Computed values

[DFT-r2SCAN] As vacancy complexed with 2 F near the Al2O3/As-terminated GaAs(001) heterointerface, 0.7 Å inside the GaAs from interface 1, where its top As-terminated (001) surface meets Al2O3 (remark: one site in one model; a metastable level in HSE06; the same calculation in HSE06 missed its lab check): transition level above valence band of GaAs (0/-1) = 0.47 eV
[DFT-r2SCAN] a P vacancy near the interface of pseudomorphic In0.5Ga0.5P on GaAs(001), 0.7 Å into the In0.5Ga0.5P from interface 1, at a site bonded to 3 Ga + 1 In (remark: one site in one model; one charge is only metastable; the same calculation in HSE06 missed its lab check): transition level above valence band of GaAs (+3/+2) = -0.37 eV, transition level above valence band of GaAs (+3/+1) = -0.52 eV, transition level above valence band of GaAs (+2/+1) = -0.67 eV
[HISS] vacant As site near the boundary between HfO2 and GaAs(110), IF 1, upper (110) GaAs face against HfO2, depth 5.0 Å in GaAs, NN: 4 Ga (remark: one site in one model; a metastable level in HSE06; the defect moves or rebonds away from this site; the same calculation in HSE06 missed its lab check): transition level above valence band of GaAs (-1/-2) = 1.33 eV, transition level above valence band of GaAs (-2/-3) = 0.80 eV